Relaxed structures from a DFT study of an O vacancy near the interface of SiO2 on Si3N4 (model 2)

They can include metastable forms and reference structures, such as a clean host or a free molecule. Learned potentials proposed many of the starting structures, and made any amorphous part.

A periodic cell (H34N162O143Si188, charge +1, net moment 1 μB), relaxed in HSE06:
527
Lattice="11.3 11.3 0 -11.3 11.3 0 -0.2279 0.9257 25.4412" pbc="T T T"
O -1.432 2.139 0.101
O 3.122 3.406 0.134
O -0.817 9.268 0.124
Si -9.764 11.976 0.135
Si 1.517 11.955 0.144
O -1.442 13.435 0.105
O 3.108 14.685 0.131
O -0.798 20.574 0.115
H -4.974 5.018 0.364
H -4.994 16.32 0.382
H -8.857 9.193 0.651
H 2.428 9.167 0.688
N -4.052 5.168 0.753
O -0.616 6.547 0.831
N -4.07 16.474 0.766
N 2.092 17.112 0.846
O -0.625 17.846 0.811
N 2.099 5.828 0.868
H -3.655 8.986 0.896
H 7.598 8.995 0.902
Si -2.591 12.588 0.903
Si 8.718 12.59 0.895
O 2.915 12.223 0.968
O -8.374 12.251 0.972
H 2.628 6.644 1.149
H 2.633 17.92 1.132
N -4.298 8.279 1.208
N 6.969 8.283 1.229
N -10.953 11.475 1.235
Si 0.23 9.706 1.295
N 0.334 11.455 1.252
Si 0.25 21.026 1.277
N -3.954 13.65 1.367
N 7.351 13.645 1.357
N 1.832 9.096 1.504
Si -8.189 13.789 1.476
Si 3.099 13.761 1.468
N 1.855 20.422 1.472
N -1.705 4.225 1.563
Si -3.973 6.617 1.649
N -1.716 15.528 1.554
Si -3.987 17.923 1.662
Si -3.407 3.951 1.794
Si -3.413 15.256 1.801
H -5.637 11.747 1.934
H 5.674 11.733 1.911
N 1.594 3.017 2.223
Si 1.741 4.827 2.216
Si -1.101 5.739 2.173
N 1.576 14.285 2.213
Si 1.728 16.098 2.183
Si -1.112 17.041 2.153
Si -5.283 13.095 2.413
Si 6.019 13.082 2.396
N -5.429 6.667 2.51
Si 5.874 8.347 2.549
Si -5.402 8.352 2.519
N -2.082 12.142 2.511
N 9.227 12.147 2.503
N -6.797 14.049 2.493
N 4.494 14.021 2.481
N 5.873 6.662 2.55
N -2.559 6.504 2.747
N -2.56 17.814 2.743
N -0.496 9.769 2.835
Si -0.496 11.489 2.774
Si 10.819 11.508 2.756
N -0.472 21.086 2.819
N -6.955 8.931 2.9
N 4.314 8.901 2.933
N 0.377 5.554 3.049
Si -8.594 9.333 2.972
Si 2.675 9.306 3.01
N 0.368 16.838 3.015
H 5.355 6.014 3.108
H 5.354 17.326 3.076
H -1.176 9.134 3.217
H -8.632 11.688 3.243
H -1.164 20.456 3.189
H 2.71 11.667 3.26
N -3.811 4.261 3.489
N -3.795 15.57 3.503
N 2.772 4.9 3.587
N 2.758 16.174 3.556
N 2.813 10.848 3.83
N -8.467 10.872 3.801
Si 1.126 2.473 3.885
Si 1.104 13.744 3.882
Si -7.486 14.841 3.94
Si 3.792 14.814 3.92
Si -2.837 12.543 4.006
Si 8.469 12.549 3.996
N 6.799 13.044 3.971
N -4.5 13.055 3.986
N 0.289 0.969 4.095
N -4.809 8.926 4.088
N 6.464 8.936 4.114
N 0.267 12.243 4.119
N 1.983 19.585 4.134
Si -3.126 5.672 4.164
N 1.963 8.281 4.197
Si -3.121 16.991 4.168
H 1.009 19.857 4.243
H 1.004 8.587 4.345
Si 1.23 5.089 4.495
Si 1.211 16.365 4.453
Si -6.471 8.809 4.573
Si 4.804 8.799 4.608
N -8.617 13.725 4.599
N 2.664 13.702 4.587
Si -4.563 14.649 4.741
Si 6.707 14.639 4.717
N 0.363 3.645 4.911
N 0.346 14.934 4.895
N -2.107 2.46 5.05
N -2.122 13.762 5.062
N -6.226 15.077 5.082
N 5.044 15.058 5.064
N -1.728 5.468 5.2
N -4.266 6.421 5.231
N -7.027 7.218 5.155
N 4.261 7.215 5.211
N -2.455 11.278 5.195
N 8.858 11.287 5.182
N -1.712 16.785 5.199
Si -3.974 8.13 5.328
Si 7.316 8.147 5.345
N -4.256 17.735 5.251
Si -7.937 11.169 5.426
Si 2.613 18.709 5.435
Si 2.598 7.424 5.515
N -2.296 8.25 5.538
Si 3.337 11.136 5.458
N -2.296 19.565 5.516
Si -1.213 3.852 5.609
Si -1.219 15.156 5.62
Si -10.865 11.602 5.744
N 1.77 5.917 5.825
N -7.028 9.807 5.816
Si 0.413 11.584 5.786
N 1.749 17.227 5.757
N 4.246 9.783 5.864
N -0.1 9.917 5.944
Si 9.472 9.868 5.935
N -0.085 21.23 5.867
Si -1.841 9.858 5.966
Si -5.757 6.711 6.133
Si 5.549 6.718 6.166
N -7.002 12.426 6.204
N 4.277 12.404 6.208
Si 2.845 13.324 6.23
Si -8.435 13.35 6.245
N -9.311 11.822 6.325
N 1.969 11.81 6.349
Si -2.093 12.578 6.294
Si 9.221 12.585 6.286
N -3.926 15.127 6.298
N 7.342 15.097 6.269
Si -1.732 6.787 6.383
Si -1.718 18.117 6.359
N -5.052 8.236 6.696
N 6.257 8.245 6.728
Si -6.402 15.175 6.839
Si 4.859 15.156 6.821
N -0.519 1.166 6.918
N -0.537 12.484 6.929
N 2.105 19.328 7.005
Si 0.583 20.142 7.042
N 2.066 8.038 7.071
Si 0.518 8.807 7.147
N -0.265 18.577 7.145
N -0.282 7.213 7.163
Si -5.974 9.595 7.186
Si 5.309 9.584 7.234
N -8.08 14.785 7.177
N 3.178 14.755 7.168
Si -4.089 5.181 7.348
Si 1.273 6.468 7.341
N -5.805 16.777 7.327
N 5.458 16.766 7.294
Si 1.274 17.778 7.268
N -1.137 3.817 7.415
N -1.119 15.156 7.427
Si -4.049 16.518 7.364
N 8.821 10.046 7.518
N -2.493 10.059 7.537
N -5.154 11.056 7.525
N 6.122 11.061 7.538
N 8.206 12.743 7.636
N -2.716 6.176 7.655
Si -6.247 12.379 7.716
Si 5.012 12.37 7.734
N -3.087 12.766 7.655
Si 7.295 14.152 7.737
N -2.681 17.533 7.656
N 5.622 13.95 7.838
Si -3.964 14.192 7.775
N -5.637 13.962 7.857
Si -0.46 2.391 8.123
Si -3.589 11.187 8.139
Si 7.702 11.169 8.122
Si -0.516 13.694 8.147
H -2.334 20.559 8.137
H -2.126 9.43 8.239
H 0.108 21.953 8.4
N 0.355 20.976 8.498
N 1.127 2.689 8.63
Si 2.381 3.821 8.616
Si -2.027 4.839 8.577
N -6.784 9.374 8.644
N 0.117 9.502 8.626
H -0.062 10.495 8.611
Si 2.324 15.068 8.599
Si -1.967 16.23 8.597
N 1.817 16.771 8.602
N -3.595 4.147 8.746
N 1.843 5.503 8.693
H -7.453 8.616 8.696
N 4.56 9.371 8.72
N 1.061 13.967 8.685
N -3.526 15.499 8.776
H 4.07 8.493 8.918
N -7.061 12.085 9.248
N 4.204 12.109 9.283
H 7.728 10.998 9.544
H -3.574 11.047 9.563
N -0.936 1.933 9.819
N -1.023 13.251 9.844
Si -6.851 10.499 9.898
Si 4.446 10.527 9.943
N -1.2 5.237 10.027
N -1.064 16.679 10.028
Si 2.194 17.645 9.996
N 3.537 18.658 9.997
Si 0.046 20.336 9.992
Si 2.223 6.413 10.102
N 3.696 7.302 10.11
N -8.072 14.723 10.14
N 3.126 14.727 10.149
H 4.491 18.333 10.051
Si 0.718 2.201 10.231
Si 0.022 8.819 10.18
H 4.593 6.887 10.317
Si 0.63 13.489 10.292
N 1.067 18.953 10.409
N 1.355 7.828 10.48
H 7.238 8.147 10.519
H -4.223 8.386 10.543
Si -7.747 13.051 10.471
Si 3.503 13.071 10.518
N -1.399 19.488 10.495
N -1.537 8.103 10.607
N -9.368 12.46 10.751
N 1.879 12.471 10.821
N -8.311 10.031 10.876
Si -0.532 18.098 10.872
N 3.044 10.084 10.953
Si -1.656 6.5 11.075
N 0.189 10.198 11.15
N -5.593 10.61 11.102
N 5.725 10.698 11.121
Si 2.828 19.69 11.148
N 0.234 21.547 11.113
Si 2.884 8.41 11.168
N -3.547 12.845 11.235
N 7.842 12.829 11.215
N 0.725 3.52 11.29
Si -2.895 19.894 11.278
Si -3.037 8.641 11.357
N -2.73 10.321 11.406
N 8.602 10.287 11.394
Si -1.903 13.307 11.384
Si 9.485 13.292 11.354
H -4.181 13.617 11.392
H 7.218 13.615 11.354
N 0.565 14.819 11.355
Si 2.319 3.959 11.54
Si -0.599 4.498 11.527
Si -9.595 11.011 11.545
Si 2.171 15.252 11.523
N 2.213 16.912 11.532
N 2.301 5.606 11.62
O -3.244 6.311 11.588
Si 1.67 10.973 11.563
Si -0.784 15.83 11.552
Si -4.071 11.299 11.701
Si 7.267 11.302 11.699
Si -1.202 10.655 12
N -6.934 12.775 12.021
Si -1.169 21.945 11.992
N 4.374 12.912 12.087
O -4.161 17.243 12.077
N -1.802 3.497 12.176
N -2.013 14.856 12.175
N -0.588 6.02 12.372
N -0.93 12.311 12.418
N 10.412 12.283 12.41
O 4.601 16.674 12.381
N -0.501 17.355 12.396
Si -6.249 11.254 12.547
Si 5.073 11.368 12.562
O 4.573 5.307 12.721
N 3.135 19.132 12.697
N 3.233 7.868 12.755
Si 3.214 17.438 12.82
Si 3.194 6.19 12.949
O 7.013 15.236 12.906
O 2.734 3.334 12.962
O 2.643 14.708 12.953
N -2.94 19.467 12.961
N -3.16 8.249 13.073
Si -5.22 16.555 13.149
Si -3.52 6.578 13.232
N -9.745 11.244 13.276
N 1.51 11.227 13.303
N -4.727 11.322 13.339
N 6.614 11.364 13.34
H -7.845 8.478 13.402
O -7.291 10.415 13.437
Si -7.292 13.753 13.415
Si 5.708 16.059 13.389
Si -3.495 17.951 13.431
Si -2.759 3.893 13.523
H 3.558 8.513 13.457
O 4.036 10.539 13.463
Si 3.889 13.847 13.477
O -4.469 15.151 13.515
N -1.047 10.156 13.635
N -0.949 21.432 13.612
Si -2.811 15.196 13.671
Si -0.107 11.584 13.817
Si -0.055 22.894 13.796
O -4.966 6.192 13.889
N -2.478 5.494 14.105
Si -0.944 6.272 14.084
N -2.388 16.808 14.135
Si -0.868 17.588 14.105
Si -2.159 9.051 14.246
O 4.918 14.889 14.2
Si -2.063 20.34 14.207
Si -8.399 11.25 14.3
Si 2.868 11.296 14.307
O 2.842 17.041 14.337
O -4.879 17.701 14.298
O 2.732 5.766 14.423
O -7.778 12.726 14.581
O 3.415 12.802 14.602
O -1.256 7.76 14.714
O 8.723 14.1 14.709
O -2.41 14.105 14.801
O -1.189 19.065 14.752
O 0.206 5.681 15.042
Si -4.402 10.995 15.005
Si 6.908 10.963 14.989
O 0.313 16.992 15.015
O 8.147 9.864 15.116
O -3.171 9.916 15.218
O 0.05 0.884 15.264
O 0.005 12.173 15.285
Si 1.705 5.55 15.637
Si 1.821 16.835 15.579
O -5.721 10.339 15.693
O 5.603 10.279 15.681
O -8.437 10.514 15.726
O 2.878 10.548 15.728
O 7.152 12.345 15.835
O -4.141 12.403 15.8
Si 8.258 13.489 16.149
O 1.79 4.046 16.22
Si -3.006 13.491 16.194
O 1.892 15.341 16.185
Si 4.242 10.125 16.535
Si -7.065 10.144 16.553
O 2.218 17.941 16.683
Si -0.353 0.841 16.841
O 2.117 6.638 16.756
O -7.254 8.596 16.935
O 3.999 8.581 16.907
Si -0.358 12.147 16.868
O 9.407 12.619 16.905
O -1.905 12.595 16.99
O 7.806 14.783 17.046
O -3.493 14.784 17.071
O -8.285 13.329 17.346
O -2.304 5.943 17.42
O 3.02 13.298 17.357
Si 1.776 14.309 17.426
O -2.304 17.241 17.419
O 0.025 21.97 17.447
O 0.453 2.05 17.512
Si 1.746 3.007 17.451
O 0.041 10.689 17.49
O 0.456 13.388 17.474
O -0.639 19.35 17.54
O -0.638 8.06 17.557
Si 2.935 7.662 17.707
Si 2.968 18.96 17.693
O 4.342 11.053 17.849
Si -3.412 4.849 17.946
O -6.988 11.076 17.86
Si -3.417 16.157 17.957
O -4.901 5.524 18.07
O -4.904 16.831 18.079
Si 0.232 20.542 18.236
Si -1.216 6.747 18.333
O 1.783 8.679 18.347
Si 0.228 9.252 18.264
Si -1.213 18.043 18.327
O 1.787 19.961 18.306
Si -7.55 12.445 18.472
Si 3.763 12.411 18.474
O 3.945 6.777 18.663
O 3.954 18.068 18.664
O 1.756 3.828 18.831
O 0.06 5.841 18.783
O 1.769 15.143 18.799
O 0.072 17.146 18.771
O 4.957 13.335 19.043
O -6.35 13.359 19.042
Si -6.049 17.234 19.183
Si 5.257 17.218 19.183
O -2.822 4.515 19.409
O -2.822 15.833 19.421
Si 0.812 4.761 19.741
O -1.923 7.288 19.694
O -0.467 9.461 19.736
O -8.58 12.105 19.689
O 2.736 12.066 19.694
Si 0.82 16.058 19.724
O -1.914 18.593 19.687
O -0.453 20.761 19.711
O 4.677 15.842 19.812
O -6.624 15.86 19.825
O -2.537 13.396 20.127
O 8.762 13.388 20.129
Si 4.941 14.342 20.311
Si -6.357 14.36 20.316
O -0.387 15.146 20.349
O -0.393 3.848 20.367
O -5.285 6.702 20.391
O -5.288 18.023 20.386
Si -1.995 3.616 20.454
Si -1.991 14.922 20.453
Si -1.446 8.508 20.643
Si -1.435 19.818 20.628
O 1.868 5.434 20.771
O 6.416 11.749 20.809
O -4.883 11.756 20.802
O 1.871 16.723 20.764
Si -3.836 12.981 21.008
Si 7.462 12.975 21.01
O -4.884 14.245 20.993
O 6.413 14.237 20.995
O -2.784 9.175 21.271
Si -8.361 12.441 21.263
Si 2.94 12.421 21.266
O -7.566 13.878 21.313
O 3.729 13.862 21.305
O -2.772 20.487 21.26
O -0.518 19.269 21.842
O -0.53 7.954 21.858
O -7.334 11.341 21.885
O 3.968 11.331 21.904
O -2.436 3.999 21.95
Si -5.399 6.494 22.003
O -9.781 12.406 22.046
O 1.519 12.395 22.049
O -2.424 15.3 21.953
Si -5.393 17.804 21.997
Si 2.656 6.046 22.071
Si -5.746 11.322 22.143
Si 2.651 17.332 22.07
O 4.279 6.267 22.204
O 2.096 7.556 22.162
Si 5.557 11.315 22.154
O 4.274 17.549 22.204
O 2.098 18.846 22.158
O -5.205 9.859 22.424
O 6.106 9.855 22.432
O -3.155 12.616 22.441
O 8.147 12.612 22.441
Si -3.789 9.104 22.559
Si 7.527 9.106 22.552
O 1.096 9.923 22.566
O -4.683 16.499 22.604
O 6.615 16.497 22.62
O 1.116 21.226 22.571
O -4.439 7.619 22.721
Si 0.805 8.351 22.674
O -4.417 18.918 22.713
Si 0.815 19.655 22.666
Si -10.508 11.403 23.116
Si 0.78 11.397 23.118
Si -3.395 4.426 23.181
Si -3.398 15.727 23.174
O 2.148 5.072 23.256
O 2.135 16.355 23.251
O -0.828 11.545 23.379
O 10.483 11.547 23.372
O -5.44 12.242 23.466
O 5.865 12.239 23.474
O -2.921 9.816 23.762
O 8.395 9.815 23.757
Si -3.978 12.874 23.813
Si 7.328 12.871 23.815
O -4.068 14.469 23.96
O 7.239 14.466 23.965
O -2.408 5.18 24.216
O 0.586 7.981 24.215
O -2.419 16.481 24.216
O 0.582 19.276 24.203
Si -1.953 10.961 24.446
Si 9.359 10.962 24.44
O 1.06 2.852 24.559
Si 1.575 4.398 24.595
O -9.789 11.633 24.563
O 1.494 11.614 24.57
O 1.043 14.133 24.566
Si 1.561 15.679 24.591
N 0.157 5.268 25.086
N -3.061 12.203 25.128
N 8.25 12.201 25.125
N 0.147 16.558 25.081
Si -1.431 4.668 25.428
Si 0.432 6.948 25.414
Si -1.443 15.963 25.425
Si 0.424 18.242 25.398
